HgUSe in I4/mmm by DFT (PBE) -> net spin moment 1.06 Bohr magnetons per atom
B2 Eu1 Ir2 in Fddd by r2SCAN meta-GGA -> shear elastic modulus 68 GPa, Young's modulus 182 GPa